Relaxed structures from a DFT study of these cases:
- bis(ethylcyclopentadienyl)ruthenium adsorbed on a full inhibitor layer of p-toluidine (bound by toluidine → C7H8N* + ½ H2; 4.0 per nm²) on bare Cu(111)
- the reaction Ru(EtCp)2 → C14H17Ru* + H* (by C-H scission; Ru(EtCp)2 = bis(ethylcyclopentadienyl)ruthenium) at a full inhibitor layer of p-toluidine (bound by toluidine → C7H8N* + ½ H2; 4.0 per nm²) on bare Cu(111)
- the reaction [C7H8N]* + Ru(EtCp)2 → EtCp* + [C7H8N]Ru(EtCp) (Ru(EtCp)2 = bis(ethylcyclopentadienyl)ruthenium) at a full inhibitor layer of p-toluidine (bound by toluidine → C7H8N* + ½ H2; 4.0 per nm²) on bare Cu(111)
- the reaction Ru(EtCp)2 → Ru(EtCp)* + EtCp* (Ru(EtCp)2 = bis(ethylcyclopentadienyl)ruthenium) at a full inhibitor layer of p-toluidine (bound by toluidine → C7H8N* + ½ H2; 4.0 per nm²) on bare Cu(111)
- bis(ethylcyclopentadienyl)ruthenium adsorbed on a full inhibitor layer of p-toluidine (bound by toluidine → C7H8N* + ½ H2; 4.0 per nm²), less one molecule per cell, on bare Cu(111)
- the reaction Ru(EtCp)2 → C14H17Ru* + H* (by C-H scission; Ru(EtCp)2 = bis(ethylcyclopentadienyl)ruthenium) at a full inhibitor layer of p-toluidine (bound by toluidine → C7H8N* + ½ H2; 4.0 per nm²), less one molecule per cell, on bare Cu(111)
- the reaction [C7H7N]H* + Ru(EtCp)2 → [C7H7N]Ru(EtCp)* + EtCpH (Ru(EtCp)2 = bis(ethylcyclopentadienyl)ruthenium) at a full inhibitor layer of p-toluidine (bound by toluidine → C7H8N* + ½ H2; 4.0 per nm²), less one molecule per cell, on bare Cu(111)

They can include metastable forms and reference structures, such as a clean host or a free molecule. Learned potentials proposed many of the starting structures, and made any amorphous part.

A slab (C49Cu108H58N5Ru), relaxed in r2SCAN+rVV10 with the first 54 atoms held:
221
Lattice="13.0813 0 0 -6.5407 11.3288 0 0 0 32.5" pbc="T T F"
Cu 2.907 0 6
Cu 7.267 0 6
Cu 11.628 0 6
Cu 0.727 1.259 6
Cu 5.087 1.259 6
Cu 9.448 1.259 6
Cu -1.454 2.518 6
Cu 2.907 2.518 6
Cu 7.267 2.518 6
Cu 0.727 3.776 6
Cu 5.087 3.776 6
Cu 9.448 3.776 6
Cu -1.454 5.035 6
Cu 2.907 5.035 6
Cu 7.267 5.035 6
Cu -3.634 6.294 6
Cu 0.727 6.294 6
Cu 5.087 6.294 6
Cu -1.454 7.553 6
Cu 2.907 7.553 6
Cu 7.267 7.553 6
Cu -3.634 8.811 6
Cu 0.727 8.811 6
Cu 5.087 8.811 6
Cu -5.814 10.07 6
Cu -1.453 10.07 6
Cu 2.907 10.07 6
Cu 1.454 0 8.056
Cu 5.814 0 8.056
Cu 10.174 0 8.056
Cu -0.727 1.259 8.056
Cu 3.634 1.259 8.056
Cu 7.994 1.259 8.056
Cu 1.454 2.518 8.056
Cu 5.814 2.518 8.056
Cu 10.174 2.518 8.056
Cu -0.727 3.776 8.056
Cu 3.634 3.776 8.056
Cu 7.994 3.776 8.056
Cu -2.907 5.035 8.056
Cu 1.454 5.035 8.056
Cu 5.814 5.035 8.056
Cu -0.727 6.294 8.056
Cu 3.634 6.294 8.056
Cu 7.994 6.294 8.056
Cu -2.907 7.553 8.056
Cu 1.454 7.553 8.056
Cu 5.814 7.553 8.056
Cu -5.087 8.811 8.056
Cu -0.727 8.811 8.056
Cu 3.634 8.811 8.056
Cu -2.907 10.07 8.056
Cu 1.454 10.07 8.056
Cu 5.814 10.07 8.056
Cu 13.07 0.007 10.101
Cu 6.508 1.232 10.114
Cu 10.902 1.226 10.095
Cu 2.141 1.283 10.137
Cu -0.005 2.491 10.08
Cu 8.711 2.489 10.067
Cu 2.183 3.774 10.102
Cu 6.53 3.759 10.077
Cu 10.891 3.775 10.059
Cu 4.335 5.006 10.112
Cu 8.714 5.019 10.085
Cu 0.007 5.069 10.105
Cu -2.185 6.288 10.063
Cu 6.552 6.289 10.108
Cu -4.355 7.544 10.107
Cu 0.008 7.548 10.102
Cu 4.344 7.532 10.083
Cu -2.206 8.84 10.143
Cu 2.164 8.774 10.119
Cu 6.541 8.78 10.075
Cu -4.366 10.047 10.075
Cu 4.377 10.071 10.111
Cu -2.179 11.326 10.099
Cu 2.164 11.304 10.073
Cu 4.346 2.47 10.161
Cu 2.188 6.257 10.194
Cu -0.01 10.028 10.169
Cu 11.57 2.556 12.04
Cu 0.636 3.779 12.033
Cu -1.508 7.549 12.033
Cu 7.233 10.058 12.035
Cu -3.717 11.325 12.026
Cu 9.448 1.237 12.104
Cu 7.286 2.488 12.099
Cu 5.153 3.742 12.107
Cu 9.429 3.713 12.097
Cu -1.47 5.018 12.114
Cu 7.28 4.987 12.114
Cu 5.117 6.248 12.103
Cu 9.47 6.215 12.075
Cu 5.104 8.782 12.082
Cu 2.92 10.058 12.074
Cu 0.79 11.312 12.118
Cu 2.852 2.49 12.203
Cu 0.702 6.286 12.243
Cu 3.008 7.516 12.168
Cu 7.245 7.531 12.178
Cu -3.677 8.827 12.246
Cu -1.51 10.073 12.229
Cu 0.667 1.25 12.294
Cu 5.101 1.25 12.289
Cu 2.954 4.986 12.304
Cu 0.709 8.81 12.259
Cu 5.063 11.285 12.259
N 4.88 0.021 13.83
N 2.608 3.71 13.809
N 0.788 7.607 13.834
N 8.43 7.985 13.774
N 12.613 0.746 13.88
H 11.931 1.453 14.138
H 1.618 3.713 14.057
H 2.949 9.18 14.078
H -2.61 11.321 14.196
H -2.128 7.453 14.35
H 7.319 0.978 14.376
C 8.918 6.795 14.352
H -0.063 7.46 14.369
H 7.819 8.499 14.404
H -4.76 10.735 14.405
H 5.18 4.13 14.465
C -2.779 6.594 14.509
H 6.987 5.886 14.645
C 3.04 8.213 14.575
C 8.061 5.735 14.718
C 1.9 7.398 14.668
C -0.789 10.912 14.842
C 3.298 3.19 14.915
C -2.269 5.364 14.937
C 12.905 0.007 15.036
C 7.033 0.127 14.993
H 10.053 2.189 15.026
H -1.195 5.234 15.04
C 4.654 3.45 15.137
C 8.581 4.52 15.134
C 9.959 4.307 15.234
H 5.054 8.593 15.215
C -5.499 10.666 15.201
H 7.908 3.698 15.348
C 4.198 7.93 15.309
H -1.521 2.931 15.616
C 1.935 6.353 15.605
H -2.159 9.452 15.617
H 1.577 2.15 15.679
C 10.47 2.975 15.668
H 1.063 5.715 15.714
C -1.169 9.887 15.72
C 2.627 2.379 15.843
H 11.02 0.401 15.989
C 1.36 10.972 15.964
H 8.884 0.094 16.063
C 5.447 11.254 16.097
C 5.304 2.897 16.231
C 4.236 6.871 16.205
H 6.356 3.108 16.394
C 3.069 6.107 16.357
C -5.217 9.958 16.364
H -4.258 9.455 16.456
H 10.171 2.763 16.699
H 6.306 7.17 16.722
C -0.29 9.408 16.681
C 0.995 9.937 16.825
C 3.289 1.839 16.935
H 5.71 5.521 16.986
C 5.446 6.58 17.04
H 3.068 5.282 17.064
C 4.647 2.083 17.152
H -0.605 8.598 17.332
C 5.745 10.563 17.262
H -2.855 5.832 17.444
H 2.804 8.931 17.407
C 6.961 9.898 17.426
H 0.962 4.08 17.52
H 2.739 1.203 17.622
H -0.75 2.264 17.661
H -0.67 4.761 17.722
H 7.858 4.583 17.755
C 1.944 9.425 17.867
H 5.744 0.465 18.04
H 5.264 6.807 18.096
H 5.008 10.528 18.059
C 0.112 4.166 18.2
C 5.386 1.466 18.302
C 9.66 5.768 18.361
C 8.403 5.109 18.524
H 7.834 8.244 18.508
H 1.457 8.703 18.525
H 2.328 10.24 18.488
H 9.973 1.521 18.584
H 6.26 2.062 18.577
C -0.42 2.784 18.562
H -2.581 8.926 18.746
C 7.299 9.177 18.698
H 0.401 2.177 18.964
H 0.446 4.713 19.085
H 4.747 1.368 19.182
H -1.059 6.932 19.154
H 6.4 8.941 19.268
H -5.141 9.79 19.338
C 10.306 2.07 19.454
C -1.534 2.776 19.564
C -3.044 6.347 19.614
C -2.17 8.698 19.732
Ru 9.86 4.181 19.865
C 7.986 5.288 19.878
C -1.846 7.207 19.862
H -1.277 9.311 19.873
H 7.074 4.91 20.316
C 8.992 6.051 20.548
H -2.912 8.997 20.475
C 9.6 2.183 20.691
H 8.636 1.752 20.915
C -1.489 3.339 20.88
H -1.449 7.005 20.862
H -0.68 3.929 21.284
C 10.4 2.967 21.577
H 8.975 6.352 21.586
H 10.147 3.236 22.591

A slab (C49Cu108H58N5Ru), relaxed in r2SCAN+rVV10 with the first 54 atoms held:
221
Lattice="13.0813 0 0 -6.5407 11.3288 0 0 0 32.5" pbc="T T F"
Cu 2.907 0 6
Cu 7.267 0 6
Cu 11.628 0 6
Cu 0.727 1.259 6
Cu 5.087 1.259 6
Cu 9.448 1.259 6
Cu -1.454 2.518 6
Cu 2.907 2.518 6
Cu 7.267 2.518 6
Cu 0.727 3.776 6
Cu 5.087 3.776 6
Cu 9.448 3.776 6
Cu -1.454 5.035 6
Cu 2.907 5.035 6
Cu 7.267 5.035 6
Cu -3.634 6.294 6
Cu 0.727 6.294 6
Cu 5.087 6.294 6
Cu -1.454 7.553 6
Cu 2.907 7.553 6
Cu 7.267 7.553 6
Cu -3.634 8.811 6
Cu 0.727 8.811 6
Cu 5.087 8.811 6
Cu -5.814 10.07 6
Cu -1.453 10.07 6
Cu 2.907 10.07 6
Cu 1.454 0 8.056
Cu 5.814 0 8.056
Cu 10.174 0 8.056
Cu -0.727 1.259 8.056
Cu 3.634 1.259 8.056
Cu 7.994 1.259 8.056
Cu 1.454 2.518 8.056
Cu 5.814 2.518 8.056
Cu 10.174 2.518 8.056
Cu -0.727 3.776 8.056
Cu 3.634 3.776 8.056
Cu 7.994 3.776 8.056
Cu -2.907 5.035 8.056
Cu 1.454 5.035 8.056
Cu 5.814 5.035 8.056
Cu -0.727 6.294 8.056
Cu 3.634 6.294 8.056
Cu 7.994 6.294 8.056
Cu -2.907 7.553 8.056
Cu 1.454 7.553 8.056
Cu 5.814 7.553 8.056
Cu -5.087 8.811 8.056
Cu -0.727 8.811 8.056
Cu 3.634 8.811 8.056
Cu -2.907 10.07 8.056
Cu 1.454 10.07 8.056
Cu 5.814 10.07 8.056
Cu 2.163 1.261 10.042
Cu 6.529 1.227 10.1
Cu 10.93 1.234 10.141
Cu -0.018 2.531 10.086
Cu 4.397 2.507 10.131
Cu 8.733 2.502 10.06
Cu -2.163 3.762 10.095
Cu 2.149 3.762 10.06
Cu 6.519 3.761 10.079
Cu 4.37 5.02 10.087
Cu 8.726 5.04 10.089
Cu -2.212 6.253 10.139
Cu 2.134 6.298 10.09
Cu 6.529 6.306 10.144
Cu -0.014 7.536 10.099
Cu 4.361 7.506 10.11
Cu 8.714 7.533 10.117
Cu 2.151 8.797 10.093
Cu -2.189 8.85 10.095
Cu -4.411 10.06 10.092
Cu 4.37 10.055 10.094
Cu -2.176 11.323 10.096
Cu 2.176 11.309 10.069
Cu 6.515 11.308 10.103
Cu -0.001 5.051 10.18
Cu 6.566 8.791 10.177
Cu -0.012 10.033 10.155
Cu 2.827 0.036 12.015
Cu 0.721 1.313 12.032
Cu 2.916 2.496 12.028
Cu 9.456 3.759 12.049
Cu 2.833 5.035 11.979
Cu 7.286 4.957 12.032
Cu -1.559 7.58 12.012
Cu 9.45 1.232 12.081
Cu 7.291 2.487 12.067
Cu 2.916 7.521 12.089
Cu 5.056 8.731 12.098
Cu -3.66 8.888 12.076
Cu 2.903 10.021 12.079
Cu 0.797 11.317 12.105
Cu 5.1 1.258 12.223
Cu 11.627 2.505 12.206
Cu 5.066 3.75 12.226
Cu 0.687 3.768 12.23
Cu 0.715 8.775 12.214
Cu -1.452 5.023 12.253
Cu 5.1 6.238 12.27
Cu 0.702 6.287 12.337
Cu 9.429 6.307 12.274
Cu 7.286 7.564 12.298
Cu -1.481 10.096 12.274
Cu 7.214 10.139 12.276
Cu 5.009 11.272 12.26
H 2.066 3.534 13.582
N 4.989 0.045 13.834
N 4.803 4.898 13.838
N 0.274 7.633 13.815
N 8.312 6.898 13.915
H -0.74 7.564 13.942
H 0.958 10.445 13.94
N 6.194 10.977 13.852
H 9.405 3.105 14.004
H -0.107 0.612 14.089
H 3.828 5.104 14.059
H -4.174 9.526 14.053
H 4.052 0.176 14.204
H 5.672 8.345 14.227
H 7.214 3.76 14.289
H 7.882 6.045 14.27
C 1.493 3.329 14.518
Ru -0.711 3.569 14.51
H -2.779 5.604 14.636
H 2.866 7.823 14.602
C 10.18 3.371 14.718
C 0.674 11.083 14.786
C 5.899 0.212 14.888
H 1.988 1.17 14.854
C -4.283 7.605 15.028
C -3.972 8.967 14.973
C -2.471 4.677 15.089
C 5.43 4.678 15.07
C 0.767 7.83 15.11
C 5.83 8.921 15.142
C 6.064 10.295 15.068
C 6.705 4.11 15.189
H 1.314 5.459 15.213
C 1.843 2.157 15.276
C 2.132 7.91 15.405
H 10.705 1.36 15.54
C 1.356 4.407 15.464
C 10.829 2.434 15.577
H 2.596 10.858 15.688
C 1.594 11.259 15.807
H -1.211 7.933 15.959
H -3.366 10.728 16.025
C 5.531 0.836 16.089
C -3.544 9.66 16.092
H -0.089 0.717 16.242
H 4.532 1.249 16.194
C -1.621 4.533 16.227
H 3.78 5.468 16.186
C -0.144 7.966 16.17
C 4.765 5.022 16.255
C 8.956 6.976 16.274
C 5.904 8.254 16.35
C 6.256 10.981 16.277
C 7.297 3.944 16.431
H 8.69 5.932 16.373
H 5.795 7.176 16.358
H 8.283 3.494 16.488
C 1.979 2.524 16.611
C -1.544 3.151 16.59
C 1.687 3.897 16.747
H -1.144 5.358 16.74
C 2.553 8.13 16.709
H 3.616 8.214 16.906
C 7.763 0.528 17.008
C 6.441 0.964 17.128
C -3.381 9.032 17.327
H 2.213 1.847 17.423
C -3.673 7.672 17.386
C 5.366 4.852 17.491
C 0.291 8.183 17.466
C 6.285 10.309 17.489
C 6.653 4.331 17.608
C 6.136 8.925 17.552
H 2.38 5.572 17.843
C 1.652 8.271 17.763
H 11.699 1.549 17.947
C -1.043 2.584 17.876
H 0.049 2.553 17.888
H 6.117 1.441 18.048
C 1.735 4.699 18.005
H 3.034 11.304 18.02
C 8.76 0.697 18.115
H 9.209 1.697 18.095
H 0.749 5.142 18.198
H -3.57 7.144 18.33
H -0.445 8.301 18.255
H -2.047 10.381 18.343
H 4.833 5.165 18.384
H 6.467 10.87 18.402
C -2.965 9.819 18.533
H 6.859 7.288 18.734
C 6.224 8.171 18.844
H -3.738 10.545 18.807
C 7.326 4.192 18.941
H 8.269 4.747 18.968
H 8.3 0.568 19.098
C -1.545 3.373 19.087
H 10.444 3.392 19.12
H 3.187 3.479 19.054
H -1.198 4.407 19.064
H 7.566 3.15 19.169
C 2.207 3.928 19.23
H 5.241 7.817 19.175
C 2.134 8.479 19.168
H 3.08 9.025 19.185
H -2.801 9.169 19.395
H 1.516 3.123 19.491
H 6.637 8.794 19.64
H 6.693 4.574 19.744
H 2.302 7.524 19.68
H 1.408 9.039 19.76
H -1.187 2.921 20.013
H 2.288 4.587 20.097

A slab (C35Cu108H40N5), relaxed in r2SCAN+rVV10 with the first 54 atoms held:
188
Lattice="13.0813 0 0 -6.5407 11.3288 0 0 0 27.5" pbc="T T F"
Cu 2.907 0 6
Cu 7.267 0 6
Cu 11.628 0 6
Cu 0.727 1.259 6
Cu 5.087 1.259 6
Cu 9.448 1.259 6
Cu -1.454 2.518 6
Cu 2.907 2.518 6
Cu 7.267 2.518 6
Cu 0.727 3.776 6
Cu 5.087 3.776 6
Cu 9.448 3.776 6
Cu -1.454 5.035 6
Cu 2.907 5.035 6
Cu 7.267 5.035 6
Cu -3.634 6.294 6
Cu 0.727 6.294 6
Cu 5.087 6.294 6
Cu -1.454 7.553 6
Cu 2.907 7.553 6
Cu 7.267 7.553 6
Cu -3.634 8.811 6
Cu 0.727 8.811 6
Cu 5.087 8.811 6
Cu -5.814 10.07 6
Cu -1.453 10.07 6
Cu 2.907 10.07 6
Cu 1.454 0 8.055
Cu 5.814 0 8.055
Cu 10.174 0 8.055
Cu -0.727 1.259 8.055
Cu 3.634 1.259 8.055
Cu 7.994 1.259 8.055
Cu 1.454 2.518 8.055
Cu 5.814 2.518 8.055
Cu 10.174 2.518 8.055
Cu -0.727 3.776 8.055
Cu 3.634 3.776 8.055
Cu 7.994 3.776 8.055
Cu -2.907 5.035 8.055
Cu 1.454 5.035 8.055
Cu 5.814 5.035 8.055
Cu -0.727 6.294 8.055
Cu 3.634 6.294 8.055
Cu 7.994 6.294 8.055
Cu -2.907 7.553 8.055
Cu 1.454 7.553 8.055
Cu 5.814 7.553 8.055
Cu -5.087 8.811 8.055
Cu -0.727 8.811 8.055
Cu 3.634 8.811 8.055
Cu -2.907 10.07 8.055
Cu 1.454 10.07 8.055
Cu 5.814 10.07 8.055
Cu 6.522 1.24 10.101
Cu 10.894 1.244 10.081
Cu 2.151 1.3 10.115
Cu -0.008 2.477 10.114
Cu 8.716 2.508 10.075
Cu 2.174 3.775 10.115
Cu 6.523 3.753 10.055
Cu 10.896 3.766 10.075
Cu 4.33 5.016 10.106
Cu 8.727 5.031 10.09
Cu -0.007 5.062 10.104
Cu -2.225 6.281 10.107
Cu 6.547 6.3 10.093
Cu -0.001 7.537 10.102
Cu 4.35 7.54 10.075
Cu 8.711 7.529 10.116
Cu -2.177 8.84 10.1
Cu 2.153 8.782 10.108
Cu 4.362 10.05 10.075
Cu -4.392 10.061 10.065
Cu -2.159 11.32 10.079
Cu 2.166 11.316 10.072
Cu 6.539 11.321 10.122
Cu 4.339 2.472 10.153
Cu 2.169 6.255 10.177
Cu 6.571 8.8 10.168
Cu -0.005 10.024 10.165
Cu 2.891 0.018 11.951
Cu 7.247 4.954 12.023
Cu -1.55 7.549 12.035
Cu 9.426 1.255 12.116
Cu 7.295 2.493 12.112
Cu 11.573 2.518 12.112
Cu 9.437 3.747 12.118
Cu 0.61 3.775 12.052
Cu 5.136 3.752 12.077
Cu -1.516 5.028 12.121
Cu 5.102 6.281 12.088
Cu 2.969 7.527 12.119
Cu 5.082 8.806 12.099
Cu -3.654 8.853 12.062
Cu 2.897 10.057 12.076
Cu 0.782 11.309 12.106
Cu 5.002 11.321 12.098
Cu 5.149 1.258 12.246
Cu 7.228 10.086 12.248
Cu 0.67 1.279 12.291
Cu 2.886 2.528 12.252
Cu 2.913 5.019 12.284
Cu 0.673 6.267 12.253
Cu 9.4 6.264 12.268
Cu 7.253 7.584 12.278
Cu 0.699 8.777 12.254
Cu -1.488 10.074 12.27
N 0.886 0.014 13.833
N 4.853 0.025 13.818
N 2.693 3.781 13.848
N 8.202 6.688 13.834
N 0.582 7.548 13.835
H 3.053 8.589 13.919
H 3.888 0.283 14.021
H 1.715 3.755 14.134
H 5.359 4.134 14.094
H 7.521 5.969 14.077
H -4.695 11.202 14.139
H 11.458 0.903 14.188
H -0.349 7.438 14.23
H -2.646 8.139 14.222
H 0.773 10.361 14.377
C 2.808 7.933 14.765
C 1.511 7.424 14.878
C 11.843 0.305 15.018
C 3.46 3.683 15.02
C 4.847 3.855 15.021
C 6.615 11.158 14.968
C 8.689 7.191 15.051
C -3.199 7.917 15.137
C -1.075 11.222 15.076
C 0.198 10.671 15.249
H 4.744 8.203 15.637
C 3.752 7.777 15.771
C 11.049 0.104 16.136
H 10.035 0.494 16.14
H 3.778 0.731 16.116
H 6.676 3.835 16.122
C 1.176 6.791 16.085
H -4.955 10.095 16.081
C -5.968 10.489 16.094
C 4.756 0.27 16.223
C 5.597 3.719 16.175
H 0.172 6.397 16.215
H 7.064 6.381 16.208
C 8.006 6.923 16.246
H 1.774 3.268 16.292
C 2.852 3.4 16.251
C -2.685 8.313 16.363
H -1.738 8.843 16.395
C 0.71 10.451 16.52
H 1.682 9.975 16.616
C 3.421 7.141 16.964
C 2.11 6.668 17.1
C 6.318 10.311 17.215
C 5.001 10.769 17.261
C 3.606 3.296 17.413
C 4.992 3.44 17.402
C 5.279 0.058 17.486
C 8.521 7.331 17.466
C -3.353 8.026 17.555
C -0.013 10.791 17.666
H 5.27 7.657 17.922
H 1.821 6.176 18.024
H 4.831 5.952 18.059
C 4.433 6.97 18.058
H 6.735 9.794 18.074
H 3.099 3.084 18.35
H 3.475 9.685 18.318
H 4.695 0.351 18.353
H 7.973 7.095 18.374
C 4.138 10.544 18.465
H 6.432 2.385 18.595
C 5.819 3.29 18.644
H 10.043 0.08 18.662
H 6.503 4.133 18.774
C -2.796 8.461 18.878
H -1.706 8.491 18.854
H 3.995 7.15 19.042
C 0.525 10.53 19.042
H -3.138 9.467 19.142
H 1.074 9.587 19.081
H 4.737 10.348 19.355
H 1.216 11.316 19.363
H 5.192 3.221 19.534
H -3.107 7.789 19.68
H -0.281 10.488 19.777

A slab (C49Cu108H58N5Ru), relaxed in r2SCAN+rVV10 with the first 54 atoms held:
221
Lattice="13.0813 0 0 -6.5407 11.3288 0 0 0 32.5" pbc="T T F"
Cu 2.907 0 6
Cu 7.267 0 6
Cu 11.628 0 6
Cu 0.727 1.259 6
Cu 5.087 1.259 6
Cu 9.448 1.259 6
Cu -1.454 2.518 6
Cu 2.907 2.518 6
Cu 7.267 2.518 6
Cu 0.727 3.776 6
Cu 5.087 3.776 6
Cu 9.448 3.776 6
Cu -1.454 5.035 6
Cu 2.907 5.035 6
Cu 7.267 5.035 6
Cu -3.634 6.294 6
Cu 0.727 6.294 6
Cu 5.087 6.294 6
Cu -1.454 7.553 6
Cu 2.907 7.553 6
Cu 7.267 7.553 6
Cu -3.634 8.811 6
Cu 0.727 8.811 6
Cu 5.087 8.811 6
Cu -5.814 10.07 6
Cu -1.453 10.07 6
Cu 2.907 10.07 6
Cu 1.454 0 8.056
Cu 5.814 0 8.056
Cu 10.174 0 8.056
Cu -0.727 1.259 8.056
Cu 3.634 1.259 8.056
Cu 7.994 1.259 8.056
Cu 1.454 2.518 8.056
Cu 5.814 2.518 8.056
Cu 10.174 2.518 8.056
Cu -0.727 3.776 8.056
Cu 3.634 3.776 8.056
Cu 7.994 3.776 8.056
Cu -2.907 5.035 8.056
Cu 1.454 5.035 8.056
Cu 5.814 5.035 8.056
Cu -0.727 6.294 8.056
Cu 3.634 6.294 8.056
Cu 7.994 6.294 8.056
Cu -2.907 7.553 8.056
Cu 1.454 7.553 8.056
Cu 5.814 7.553 8.056
Cu -5.087 8.811 8.056
Cu -0.727 8.811 8.056
Cu 3.634 8.811 8.056
Cu -2.907 10.07 8.056
Cu 1.454 10.07 8.056
Cu 5.814 10.07 8.056
Cu 10.887 1.233 10.044
Cu 6.533 1.244 10.101
Cu 2.154 1.296 10.11
Cu -0.028 2.474 10.092
Cu 8.738 2.534 10.108
Cu 2.184 3.773 10.093
Cu 6.534 3.764 10.073
Cu 10.885 3.769 10.084
Cu 4.339 5.014 10.112
Cu 8.734 4.986 10.125
Cu -0.02 5.065 10.102
Cu -2.192 6.28 10.074
Cu 6.563 6.293 10.113
Cu -4.355 7.543 10.108
Cu -0.013 7.539 10.1
Cu 4.357 7.525 10.074
Cu 2.142 8.765 10.097
Cu 4.354 10.034 10.062
Cu -4.389 10.056 10.092
Cu -2.156 11.327 10.085
Cu 2.164 11.321 10.073
Cu 6.544 11.317 10.106
Cu 4.349 2.477 10.161
Cu 2.175 6.251 10.152
Cu 6.575 8.802 10.159
Cu -2.224 8.856 10.162
Cu -0.02 10.017 10.163
Cu 2.9 0.027 11.959
Cu 0.624 3.756 11.982
Cu -1.552 7.564 12.035
Cu 2.879 10.03 12.05
Cu 4.997 11.276 12.047
Cu 9.402 1.214 12.106
Cu 7.306 2.514 12.092
Cu 11.561 2.459 12.074
Cu 5.146 3.764 12.104
Cu 7.295 4.975 12.123
Cu 9.424 6.238 12.083
Cu 5.121 6.258 12.122
Cu 2.986 7.517 12.103
Cu 5.091 8.779 12.084
Cu 0.765 11.294 12.096
Cu 2.904 2.527 12.238
Cu -1.48 5.012 12.155
Cu 0.72 6.269 12.206
Cu 7.273 7.441 12.235
Cu -3.724 8.83 12.244
Cu 7.196 10.17 12.233
Cu 0.66 1.295 12.254
Cu 5.156 1.277 12.256
Cu 2.946 5.022 12.274
Cu 0.682 8.758 12.252
Cu -1.491 10.081 12.292
Cu 9.495 3.778 12.698
H 10.186 2.217 13.098
N 4.905 0.043 13.843
N 2.441 3.813 13.769
N 0.647 7.489 13.827
N 0.781 0.16 13.887
H 1.421 3.745 13.852
N -4.863 8.473 13.861
H 7.23 8.732 13.947
H 2.963 8.837 13.929
C -2.065 4.57 14.001
H 11.163 0.23 14.149
H 3.947 0.318 14.06
H 1.757 0.074 14.161
H -0.264 7.281 14.233
H 6.792 3.899 14.273
H -2.814 6.643 14.458
H 0.627 10.027 14.459
H -1.229 2.586 14.699
H -2.366 8.977 14.652
C -2.384 5.724 14.823
C 2.807 8.148 14.766
C -1.549 3.591 14.943
H 4.741 4.695 14.889
C 1.599 7.448 14.858
H 7.957 1.593 15.03
C 0.035 0.076 15.066
C 11.716 0.115 15.083
C 2.88 3.648 15.095
C -0.98 11.309 15.087
C 7.33 3.738 15.198
C -4.381 8.447 15.174
C 0.18 10.558 15.294
C -3.044 8.745 15.469
H 1.119 2.546 15.627
C 7.935 2.508 15.601
Ru 9.485 4.084 15.551
C 4.091 4.152 15.569
H 4.663 8.699 15.661
C 3.757 8.111 15.776
C 2.043 2.979 15.997
C 1.371 6.731 16.043
H 4.103 1.233 16.058
H 0.447 6.17 16.147
H 6.798 7.966 16.051
H 9.915 0.039 16.22
C 4.993 0.627 16.195
C 7.52 4.699 16.228
C -2.052 5.462 16.182
H 7.203 5.73 16.207
C 11 0.021 16.265
C -1.537 4.127 16.268
C 7.844 8.179 16.253
H -4.775 11.224 16.339
C -5.86 11.275 16.307
C 0.718 10.417 16.57
H 1.586 9.777 16.703
C -2.59 8.771 16.777
C 8.471 2.705 16.902
C 4.418 4.019 16.911
H -2.197 6.151 17.001
C 3.526 7.407 16.953
H -1.548 9.012 16.966
C 2.308 6.728 17.064
H -0.397 2.622 17.234
C 2.379 2.863 17.335
C 8.228 4.061 17.302
H 5.363 4.414 17.262
C 5.539 0.485 17.457
H 9.004 1.965 17.482
C -1.086 3.419 17.517
C 5.104 11.208 17.495
C 6.498 11.178 17.485
C 8.305 8.214 17.558
C 0.13 11.027 17.679
C 3.565 3.401 17.826
H 5.339 6.643 17.823
C -3.444 8.512 17.851
H 1.707 2.338 18.008
H 11.146 2.91 17.979
H 2.106 6.162 17.968
C 4.556 7.377 18.043
H 0.435 4.84 18.115
H 5.047 8.349 18.145
H 5.057 0.979 18.295
H 7.609 8.016 18.369
H -6.044 11.056 18.421
C -0.439 4.346 18.538
H 8.827 5.735 18.461
C 8.602 4.677 18.614
H 3.504 10.386 18.673
C 4.325 11.1 18.772
H -1.135 5.116 18.878
H 9.518 4.206 18.986
H 4.116 7.105 19.004
H 10.42 0.73 19.061
H 1.239 9.911 19.147
C 0.671 10.839 19.066
C 3.898 3.343 19.288
H 6.58 5.028 19.329
H -1.921 8.215 19.346
C -2.945 8.589 19.264
H 7.88 0.329 19.355
H -0.111 3.782 19.415
H 4.94 3.061 19.454
H -2.933 9.624 19.623
H 4.961 10.776 19.597
C 7.494 4.527 19.656
H 3.262 2.625 19.808
H 7.256 3.474 19.821
H 3.753 4.317 19.767
H -0.136 10.809 19.801
H -3.576 8.014 19.944
H 7.794 4.962 20.612
